DFT results

Calculations on La₃Al₉Ge₂ (space group Immm, #71) with r2SCAN yield a width of the photon-energy range with hyperbolic dispersion of 0.00 eV and a ⟨ε_2^inter⟩ (800–2500 nm) of 62. With r2SCAN, we obtain for In₆GaSn (space group P1̄, #2) a width of the photon-energy range with hyperbolic dispersion of 0.00 eV and a ⟨ε_2^inter⟩ (800–2500 nm) of 36. With r2SCAN, we obtain for Zr₄AuGe (space group P4/mcc, #124) a width of the photon-energy range with hyperbolic dispersion of 0.00 eV and a ⟨ε_2^inter⟩ (800–2500 nm) of 41. Calculations on SrRh₂Zn₅ (space group Immm, #71) with r2SCAN yield a width of the photon-energy range with hyperbolic dispersion of 0.00 eV and a ⟨ε_2^inter⟩ (800–2500 nm) of 31. With r2SCAN, we obtain for Y₆Ag₅Al (space group Cmmm, #65) a width of the photon-energy range with hyperbolic dispersion of 0.00 eV and a ⟨ε_2^inter⟩ (800–2500 nm) of 32. Calculations on TaW₂Mo₈ (space group C2/m, #12) with r2SCAN yield a width of the photon-energy range with hyperbolic dispersion of 0.00 eV and a ⟨ε_2^inter⟩ (800–2500 nm) of 28. Calculations on CaMg₉Zn₃ (space group C2/m, #12) with r2SCAN yield a width of the photon-energy range with hyperbolic dispersion of 0.00 eV and a ⟨ε_2^inter⟩ (800–2500 nm) of 64. Calculations on Cu3InSe4 (space group I-42m) with r2SCAN yield a width of the photon-energy range with hyperbolic dispersion of 0.00 eV and a ⟨ε_2^inter⟩ (800–2500 nm) of 11. With r2SCAN, we obtain for Mg₅TiZn₆ (space group Cmmm, #65) a width of the photon-energy range with hyperbolic dispersion of 0.00 eV and a ⟨ε_2^inter⟩ (800–2500 nm) of 58. Calculations on CaHfCu2 (space group P4/mmm) with r2SCAN yield a width of the photon-energy range with hyperbolic dispersion of 0.00 eV and a ⟨ε_2^inter⟩ (800–2500 nm) of 24. Calculations on Ca₂Ir₂InGe₃ (space group Cm, #8) with r2SCAN yield a width of the photon-energy range with hyperbolic dispersion of 0.00 eV and a ⟨ε_2^inter⟩ (800–2500 nm) of 30. With r2SCAN, we obtain for Ba3Au2Ga2 (space group Immm) a width of the photon-energy range with hyperbolic dispersion of 0.00 eV and a ⟨ε_2^inter⟩ (800–2500 nm) of 30. Calculations on CaPt₂GaGe (space group P4/nmm, #129) with r2SCAN yield a width of the photon-energy range with hyperbolic dispersion of 0.00 eV and a ⟨ε_2^inter⟩ (800–2500 nm) of 47. With r2SCAN, we obtain for ScCoNi (space group Imma, #74) a width of the photon-energy range with hyperbolic dispersion of 0.00 eV and a ⟨ε_2^inter⟩ (800–2500 nm) of 49. Calculations on Hf₂TiN₂ (space group Pnma, #62) with r2SCAN yield a width of the photon-energy range with hyperbolic dispersion of 0.00 eV and a ⟨ε_2^inter⟩ (800–2500 nm) of 33. Calculations on YPd₅As₂ (space group Immm, #71) with r2SCAN yield a width of the photon-energy range with hyperbolic dispersion of 0.00 eV and a ⟨ε_2^inter⟩ (800–2500 nm) of 36. Calculations on Ag2Ga4Al (space group R-3m) with r2SCAN yield a width of the photon-energy range with hyperbolic dispersion of 0.00 eV and a ⟨ε_2^inter⟩ (800–2500 nm) of 75. With r2SCAN, we obtain for Ca₆Pd₅Zn (space group Immm, #71) a width of the photon-energy range with hyperbolic dispersion of 0.00 eV and a ⟨ε_2^inter⟩ (800–2500 nm) of 36. Calculations on La₂Pt₄GeSi₃ (space group P4̄m2, #115) with r2SCAN yield a width of the photon-energy range with hyperbolic dispersion of 0.00 eV and a ⟨ε_2^inter⟩ (800–2500 nm) of 31. With r2SCAN, we obtain for Ba₂Zn₄Ga₃Ge (space group P4̄m2, #115) a width of the photon-energy range with hyperbolic dispersion of 0.00 eV and a ⟨ε_2^inter⟩ (800–2500 nm) of 29. Calculations on Pt₈Zn₂As (space group P4/mmm, #123) with r2SCAN yield a width of the photon-energy range with hyperbolic dispersion of 0.00 eV and a ⟨ε_2^inter⟩ (800–2500 nm) of 42. With r2SCAN, we obtain for SrRhPdAl₅ (space group Imm2, #44) a width of the photon-energy range with hyperbolic dispersion of 0.00 eV and a ⟨ε_2^inter⟩ (800–2500 nm) of 38. Calculations on Hf4GaSiC2 (space group P-6m2) with r2SCAN yield a width of the photon-energy range with hyperbolic dispersion of 0.00 eV and a ⟨ε_2^inter⟩ (800–2500 nm) of 29. With r2SCAN, we obtain for NaAuIn₂ (space group Cmcm, #63) a width of the photon-energy range with hyperbolic dispersion of 0.00 eV and a ⟨ε_2^inter⟩ (800–2500 nm) of 37.